Simulation summary

1. cubic BaSrTi₂O₆ [Fm-3m], -4.5% strain along [111], no Poisson relaxation: PBE mean electron mass 0.52 m_e
2. monoclinic HfTi₂VO₈ [Cm]: SevenNet-0+D3(BJ) (machine-learned potential) bulk modulus 165 GPa
3. rhombohedral Sc₄IrPtGa₂ [R-3m]: PET-OMat-S (machine-learned potential) (remark: without LO-TO splitting) top optical phonon 243 cm-1
4. tetragonal CuZn₂ScSe₄ [I-42m]: LDA elastic constant C13 64.22 GPa, elastic constant C33 94.62 GPa, elastic constant C44 24.52 GPa, Poisson's ratio (Hill average) 0.378, longitudinal speed of sound in a polycrystal 4.330 km/s, transverse speed of sound in a polycrystal 1.916 km/s